First-principles data

C13H12N2O3 [#2]
functional: r2SCAN+rVV10
volume: 8.9 Å³/atom

CaLaOsO6 [#149]
functional: r²SCAN
volume: 14.6 Å³/atom